| formula | space group | functional | superconducting temperature by isotropic Eliashberg theory [K] |
|---|---|---|---|
| Mo3TiAlN6 | P6_322, No. 182 | isotropic Eliashberg theory in PBEsol | 9.9 |
| SnCoTh | P-62m, No. 189 | isotropic Eliashberg theory in PBEsol | 0.0 |